At the DFT (r2SCAN) level, Mg4O (space group R-3m) shows an average volume per atom of 17.0 A^3/atom.